First-principles data

r2SCAN predicts that a self-supporting film (orientation (101), thickness 0.83 nm) of zirconium trialuminide (Al3Zr) (I4/mmm) (D0₂₃ structure, symmetric Al-terminated slab of 17 layers, cut 0.49 Å above the next Al atomic plane, T = 300 K, transport direction [010], resolved by projection within atomic spheres) has a proportion of the total ballistic conductance G_bal in atomic plane 7 from the top (a plane of aluminum) of 1.3 %, a proportion of the total ballistic conductance G_bal in atomic plane 8 from the top (a plane of aluminum) of 2.1 % and a proportion of the total ballistic conductance G_bal in atomic plane 9 from the top (a plane of aluminum) of 1.3 %.

r2SCAN gives a free-standing 1.13 nm thick (100) film of HfN (Fm-3m) (5 atomic layers, 300 K, current along [011], by projection on atomic spheres) a proportion of the total ballistic conductance G_bal on the Hf and N atoms of plane 1 from the top of 19.9 %, a proportion of the total ballistic conductance G_bal on the Hf and N atoms of plane 2 from the top of 21.3 % and a proportion of the total ballistic conductance G_bal on the Hf and N atoms of plane 3 from the top of 17.7 %.

r2SCAN predicts that a self-supporting film (orientation (100), thickness 1.76 nm) of tantalum(III) nitride (TaN) (Fm-3m) (8 atomic layers thick, [011] transport at 300 K, states projected onto atom-centered spheres) has a proportion of the total ballistic conductance G_bal on the Ta and N atoms of plane 7 from the top of 14.1 % and a proportion of the total ballistic conductance G_bal on the Ta and N atoms of plane 8 from the top of 13.6 %.

r2SCAN gives a free-standing [0001] nanowire (d = 0.97 nm) of Pd2Al3 (P-3m1) (longitudinal transport at 300 K, one 24-atom Al14Pd10 unit per period, from projections onto atom-centered spheres) a ballistic conductance projected onto the under-coordinated atoms, normalised to the total of 85.0 %.

r2SCAN predicts that a free-standing 0.41 nm thick (10-11) film of VSi2 (P6222) (9 atomic layers, both faces Si-terminated and cut 0.60 Å above the next Si layer, 300 K, current along [1-210], by projection on atomic spheres) (remark: magnetic here, unlike the bulk, perhaps spuriously) has a proportion of the total ballistic conductance G_bal in atomic plane 1 from the top (a plane of silicon) of 2.5 %, a proportion of the total ballistic conductance G_bal in atomic plane 2 from the top (a plane of silicon) of 2.2 %, a proportion of the total ballistic conductance G_bal in atomic plane 3 from the top (a plane of silicon) of 1.5 %, a proportion of the total ballistic conductance G_bal on the V and Si atoms of plane 4 from the top of 26.5 %, a proportion of the total ballistic conductance G_bal in atomic plane 5 from the top (a plane of vanadium) of 24.4 % and a proportion of the total ballistic conductance G_bal on the V and Si atoms of plane 6 from the top of 35.3 %.

r2SCAN predicts that a self-supporting film (orientation (001), thickness 2.98 nm) of titanium disilicide (TiSi2) (Fddd) (a shortest and c longest, 14 atomic planes, 5.1 N adatoms per nm² in an ordered array on the upper surface, 300 K, current ∥ [1-10], atomic-sphere projection) (remark: magnetic here, unlike the bulk, perhaps spuriously; functionals differ widely on its moments) has a proportion of the total ballistic conductance G_bal on the Ti and Si atoms of plane 12 from the top of 6.2 %, a proportion of the total ballistic conductance G_bal on the Ti and Si atoms of plane 13 from the top of 5.7 % and a proportion of the total ballistic conductance G_bal on the Ti and Si atoms of plane 14 from the top of 10.2 %.

r2SCAN gives a self-supporting film (orientation (111), thickness 1.85 nm) of ScAl (Pm-3m) (19-atomic-layer slab, Al termination on both surfaces, 300 K, current ∥ [10-1], atomic-sphere projection) a proportion of the total ballistic conductance G_bal in atomic plane 1 from the top (a plane of aluminum) of 2.7 %, a proportion of the total ballistic conductance G_bal in atomic plane 2 from the top (a plane of scandium) of 9.4 %, a proportion of the total ballistic conductance G_bal in atomic plane 3 from the top (a plane of aluminum) of 0.6 %, a proportion of the total ballistic conductance G_bal in atomic plane 4 from the top (a plane of scandium) of 8.6 %, a proportion of the total ballistic conductance G_bal in atomic plane 5 from the top (a plane of aluminum) of 1.1 % and a proportion of the total ballistic conductance G_bal in atomic plane 6 from the top (a plane of scandium) of 9.4 %.

r2SCAN predicts that a self-supporting film (orientation (110), thickness 1.87 nm) of osmium monosilicide (OsSi) (Pm-3m) (9 atomic layers thick, [001] transport at 300 K, states projected onto atom-centered spheres) has a proportion of the total ballistic conductance G_bal on the Os and Si atoms of plane 1 from the top of 21.4 %, a proportion of the total ballistic conductance G_bal on the Os and Si atoms of plane 2 from the top of 9.6 %, a proportion of the total ballistic conductance G_bal on the Os and Si atoms of plane 3 from the top of 8.5 %, a proportion of the total ballistic conductance G_bal on the Os and Si atoms of plane 4 from the top of 7.2 % and a proportion of the total ballistic conductance G_bal on the Os and Si atoms of plane 5 from the top of 6.6 %.

r2SCAN gives a self-supporting film (orientation (100), thickness 3.07 nm) of cobalt monosilicide (CoSi) (P2_13) (56-atomic-layer slab, both surfaces Co/Si-terminated and cut 1.32 Å above the next Co/Si layer, T = 300 K, transport along the lower-conductance in-plane <100> direction, projected onto atomic spheres) (remark: magnetic here, unlike the bulk, perhaps spuriously; functionals differ widely on its moments) a proportion of the total ballistic conductance G_bal in atomic plane 25 from the top (a plane of silicon) of 0.1 %, a proportion of the total ballistic conductance G_bal in atomic plane 26 from the top (a plane of cobalt) of 1.6 %, a proportion of the total ballistic conductance G_bal in atomic plane 27 from the top (a plane of cobalt) of 1.5 %, a proportion of the total ballistic conductance G_bal in atomic plane 28 from the top (a plane of silicon) of 0.1 %, a proportion of the total ballistic conductance G_bal in atomic plane 29 from the top (a plane of silicon) of 0.1 % and a proportion of the total ballistic conductance G_bal in atomic plane 30 from the top (a plane of cobalt) of 1.5 %.